- intermetallic CoPd2Ni5 [No. 71], (0 0 1) facet, 7.5 Å slab: r2SCAN+rVV10 total magnetic moment per atom 0.82 μB per atom
- V3W6Cr2, (110) film, about 8 Å thick (on the ordered crystal's own axes), with Mn for the outermost Cr: DFT-PBEsol total magnetic moment per atom 0.22 μB per atom
- intermetallic Mg3Gd2Ni2 [No. 65], (1 1 0) facet, 11.4 Å slab: HISS total magnetic moment per atom 2.15 μB per atom
- HfVO4 (hafnium vanadium oxide) [No. 13], (0 1 0) facet, 15.3 Å slab: DFT-HSE06 total magnetic moment per atom 0.17 μB per atom
- intermetallic VPd2Zn [No. 123], (1 1 0) facet, 7.7 Å slab: DFT (LDA) (remark: doubtful: the result may owe much to the strain of another method's geometry) total magnetic moment per atom 0.18 μB per atom
- Mn3N2 (manganese nitride) [No. 167], (0001) facet, 6.8 Å slab: r2SCAN+rVV10 total magnetic moment per atom 1.48 μB per atom
- intermetallic FePb [No. 191]: v2-sregTM total magnetic moment per atom 1.17 μB per atom
- intermetallic CrRh [No. 123], (1 1 0) facet, 7.4 Å slab: DFT-r2SCAN total magnetic moment per atom 1.75 μB per atom
- TaMnPt6 [P4/mmm]: DFT-PBEsol total magnetic moment per atom 0.59 μB per atom
- intermetallic Co5Ni [No. 189]: DFT-PBEsol total magnetic moment per atom 1.43 μB per atom
- intermetallic CuPdCo8Ni [No. 8]: DFT-HSE06 (remark: doubtful: it relaxed to a cell whose proportions differ from the given one's by over 8%) total magnetic moment per atom 1.57 μB per atom
- intermetallic FePt3 [No. 139], (1 0 0) facet, 7.7 Å slab: DFT-PBEsol total magnetic moment per atom 1.01 μB per atom
- URh2Ge2 (uranium rhodium germanide) [No. 129], (1 0 0) facet, 6.2 Å slab: DFT-r2SCAN (remark: not the ground state; doubtful: the cell's symmetry or starting geometry may have kept it from a lower structure) total magnetic moment per atom 0.39 μB per atom
- PtV3S7Te [No. 160]: rMGGAC total magnetic moment per atom 0.30 μB per atom
- CrPt5, (010) film, about 12 Å thick, with Ir for the outermost Pt: DFT-r2SCAN total magnetic moment per atom 0.32 μB per atom
- CaMnRhP2 [I-4m2], (100) surface, 3.9 Å film: DFT-r2SCAN total magnetic moment per atom 0.80 μB per atom
- intermetallic FePtNi2 [No. 6]: DFT-PBEsol total magnetic moment per atom 1.08 μB per atom
- LaVNiP2 (lanthanum vanadium nickel phosphide) [No. 119], (1 0 0) facet, 3.8 Å slab: DFT-HSE06 total magnetic moment per atom 0.40 μB per atom
- RbTmO2 (rubidium thulium oxide) [No. 166]: mBEEF total magnetic moment per atom 0.50 μB per atom
- intermetallic Fe4Ni5 [No. 139], (1 0 0) facet, 15.0 Å slab: DFT-r2SCAN total magnetic moment per atom 1.71 μB per atom
- intermetallic CoNiCu6 [No. 160]: DFT-PBEsol total magnetic moment per atom 0.26 μB per atom
- intermetallic Fe2PtAl3 [No. 123]: DFT-PBEsol total magnetic moment per atom 0.09 μB per atom
- intermetallic CrMnAl [No. 107], (1 0 0) facet, 7.1 Å slab: DFT-PBEsol (remark: doubtful) total magnetic moment per atom 0.72 μB per atom
- intermetallic Sc3RuCo2Sn3 [No. 189], (10-10) facet, 19.2 Å slab: DFT-HSE06 total magnetic moment per atom 0.19 μB per atom
- MnPt2Se6 (manganese platinum selenide) [No. 12]: rVV10 total magnetic moment per atom 0.34 μB per atom
- BaIrO4 (barium iridium oxide) [No. 15]: optPBE-vdW total magnetic moment per atom 0.17 μB per atom
- intermetallic CoNiAl5 [No. 8]: DFT-PBEsol total magnetic moment per atom 0.07 μB per atom
- Co4Ga3Ge [P4/mmm]: DFT (LDA) total magnetic moment per atom 0.15 μB per atom
- intermetallic NiAl5, (110) film, t ≈ 8 Å, outermost Al atoms replaced with Co: DFT-PBEsol total magnetic moment per atom 0.45 μB per atom
- Fe2Ge (iron germanide) [No. 139], (1 1 0) facet, 10.8 Å slab: DFT-r2SCAN total magnetic moment per atom 1.74 μB per atom
- IrCoGa2 [P4/mmm]: DFT-r2SCAN total magnetic moment per atom 0.15 μB per atom
- Sc5CoGa4 [P4/mmm], (110) surface, 4.5 Å film: DFT-r2SCAN total magnetic moment per atom 0.04 μB per atom